{"compound": "LaAuO3", "space_group": "Ama2, No. 40", "method": "HLE16", "calculated electronic band gap [eV]": 1.73}
{"compound": "K2Ag2ThS4", "space_group": "C2/m", "system": "+0.8% uniaxial strain along [100]", "method": "HSE06", "remark": "without LO-TO splitting", "maximum zone-center phonon frequency (no LO-TO splitting) [cm⁻¹]": 285}
{"compound": "Ca2Pt3Au", "space_group": "R-3m", "method": "HSE06", "D(E) averaged from about 0.2 eV below to about 0.2 eV above E_F [states/eV per atom]": 0.450, "Hill shear modulus [GPa]": 52.44, "isotropic Young's modulus in the Voigt–Reuss–Hill (VRH) scheme [GPa]": 138.2, "single-crystal elastic constant C11 [GPa]": 211.9, "single-crystal elastic constant C12 [GPa]": 91.24, "single-crystal elastic constant C13 [GPa]": 81.84}
{"compound": "NiSn", "space_group": "P63/mmc", "method": "PBEsol", "resistivity–mean free path product in the basal plane [10⁻¹⁶ Ω m²]": 6.958, "(ρλ)_c [10⁻¹⁶ Ω m²]": 14.13}
{"compound": "Zn4SSe2Te", "space_group": "P-4m2, No. 115", "method": "GAM", "Hill shear modulus [GPa]": 25.82, "isotropic Young's modulus in the Voigt–Reuss–Hill (VRH) scheme [GPa]": 65.34, "single-crystal elastic constant C11 [GPa]": 86.87, "single-crystal elastic constant C12 [GPa]": 18.27, "single-crystal elastic constant C13 [GPa]": 34.94}
{"compound": "Li2MgSiSe4", "space_group": "I-4, No. 82", "method": "HSE06", "mass density [g/cm^3]": 3.335, "average nearest-neighbour interatomic distance [Å]": 2.389, "cell parameter a [Å]": 5.902, "c-axis length [Å]": 10.93, "mean distance between the magnesium site and the 4 closest atoms [Å]": 2.569}
{"compound": "Sn2Ge9Si", "space_group": "P3m1, No. 156", "method": "PBEsol", "formation energy per atom [eV per atom]": 0.05}
{"compound": "PtRh3", "space_group": "Cmmm, No. 65", "system": "same cell size and shape as PtPd3", "method": "PET-OMAD-S (machine-learned potential)", "lowest optical-branch frequency at the BZ center (negative for an imaginary mode) [cm⁻¹]": 113.3}
{"compound": "Mg2PdO4", "space_group": "Cmmm, No. 65", "method": "r2SCAN", "formation energy per atom [eV per atom]": -1.95}
{"compound": "InGa3Te3S", "space_group": "P3m1, No. 156", "method": "PBEsol+D3(BJ)", "conduction-band effective mass [m_e]": 0.11}
{"compound": "MnPtNi2", "space_group": "C2/m", "method": "AM05", "D(E) averaged from about 0.4 eV below to about 0.4 eV above E_F [states/eV per atom]": 1.131, "spin polarization around the Fermi energy [%]": 12.01, "maximum spin magnetic moment on a single atom [Bohr magnetons]": 3.340}
{"compound": "Ga3AlP2As2", "space_group": "Amm2, No. 38", "method": "PBEsol", "remark": "without LO-TO splitting", "maximum zone-center phonon frequency (no LO-TO splitting) [cm⁻¹]": 426}
{"compound": "NbSn2", "space_group": "I4/mmm, No. 139", "method": "BEEF-vdW", "resistivity–mean free path product in the basal plane [10⁻¹⁶ Ω m²]": 15.42, "(ρλ)_c [10⁻¹⁶ Ω m²]": 22.41}
{"compound": "TlScF6", "space_group": "R-3, No. 148", "system": "+3.6% strain along [0001], no Poisson relaxation", "method": "r2SCAN", "remark": "without LO-TO splitting", "maximum zone-center phonon frequency (no LO-TO splitting) [cm⁻¹]": 577}
{"compound": "Sn2Se3Te", "space_group": "P3m1, No. 156", "method": "BEEF-vdW", "formation energy per atom [eV per atom]": -0.25}
{"compound": "Ba3SnO4", "space_group": "I4/mmm, No. 139", "method": "HISS", "lowest optical-branch frequency at the BZ center (negative for an imaginary mode) [cm⁻¹]": -466.0}
{"compound": "In2AlNSb2", "space_group": "P3m1, No. 156", "method": "HSE12s", "calculated electronic band gap [eV]": 0.00}
{"compound": "Ba2Au", "space_group": "Fm-3m, No. 225", "method": "HSE06", "calculated electronic band gap [eV]": 0.00}
{"compound": "Cu2CdGeSeTe3", "space_group": "Cm, No. 8", "system": "-1.5% isotropic strain within the (001) plane", "method": "r2SCAN", "strain energy E_s [meV atom⁻¹]": 2.511, "mean in-plane normal stress in the tension-positive convention [GPa]": -1.002}
{"compound": "Ti3C2Ta", "space_group": "P6_3/mmc, No. 194", "method": "PBEsol", "D(E) averaged from about 0.4 eV below to about 0.4 eV above E_F [states/eV per atom]": 0.593}
{"compound": "YOBr", "space_group": "R-3m, No. 166", "method": "PBEsol+D3(BJ)", "formation energy per atom [eV per atom]": -3.17}
{"compound": "Al2PSb", "space_group": "Pmc21", "method": "LDA", "calculated electronic band gap [eV]": 0.78}
{"compound": "MnCo2Sn3", "space_group": "Cmmm, No. 65", "system": "+1% isotropic strain within the (100) plane", "method": "PET-OMat-S (machine-learned potential)", "remark": "without LO-TO splitting", "maximum zone-center phonon frequency (no LO-TO splitting) [cm⁻¹]": 239}
{"compound": "Si4C3Ge", "space_group": "Pmm2, No. 25", "method": "LAK", "V/N [Å3/atom]": 12.5}
{"compound": "Ca2PdCuAl4", "space_group": "Amm2, No. 38", "method": "PBEsol", "calculated electronic band gap [eV]": 0.00}
{"compound": "Al2N", "space_group": "R-3m, No. 166", "method": "HSE06+D3(BJ)", "V/N [Å3/atom]": 10.5}
{"compound": "Mg2Cd2STe3", "space_group": "Cm, No. 8", "method": "HSEsol", "calculated direct band gap [eV]": 2.046, "directionally averaged hole effective mass (harmonic mean) [m_e]": 0.361, "Hill shear modulus [GPa]": 15.07, "isotropic Young's modulus in the Voigt–Reuss–Hill (VRH) scheme [GPa]": 40.64, "polycrystalline Poisson's ratio ν (Hill average)": 0.348, "polycrystalline P-wave velocity [km/s]": 3.729}
{"compound": "BaCa2MgSi2O8", "space_group": "P-3", "method": "HSE06", "calculated direct band gap [eV]": 7.042}
{"compound": "GaTaO4", "space_group": "Cmmm, No. 65", "system": "[100] axis strained uniaxially by +3%", "method": "PET-MAD-S 1.6 (machine-learned potential)", "strain energy E_s [meV atom⁻¹]": 15.50, "tension-positive uniaxial stress [GPa]": 14.97}
{"compound": "SrCaCuGa", "space_group": "Amm2, No. 38", "method": "r2SCAN", "electron-phonon coupling constant λ": 0.507, "electronic mean free path ℓ at room temperature [nm]": 4.917}
{"compound": "Mg2TeH2", "space_group": "I4/mmm", "method": "MS2", "D(E) averaged from about 0.2 eV below to about 0.2 eV above E_F [states/eV per atom]": 0.121}
{"compound": "As2SnSe5", "space_group": "P1, No. 1", "system": "same cell size and shape as Sb2SnSe5", "method": "rVV10", "lowest optical-branch frequency at the BZ center (negative for an imaginary mode) [cm⁻¹]": 34.84}